Calculated properties

SiClN(C(CH3)(NCH3))(CH3)* → Me-amd* + SiCl* on the Si-terminated CoSi2(111) surface, Me-amd: N,N'-dimethylacetamidinate; rev-vdW-DF2; breaking N-Si bond distance at the TS: 2.83 Å; imaginary frequency of the transition state (magnitude, rigid slab): 8 1/cm; net Bader charge of the adsorbate at the transition state: -0.57 e; ZPE correction to the forward barrier: -0.03 eV
SiN(CH3)2* + H* → HN(CH3)2* + Si* step on the Ni/Si-terminated (111) facet of NiSi; rev-vdW-DF2 (remark: the saddle is only one stage's, and another may be higher; a much lower path may exist; DFT didn't follow the whole path); breaking N-Si bond distance at the TS: 1.82 Å; transition-state N–H distance for the bond being formed: 1.58 Å; imaginary frequency of the transition state (magnitude, rigid slab): 738 1/cm; net Bader charge of the adsorbate at the transition state: 0.18 e; ZPE correction to the forward barrier: -0.11 eV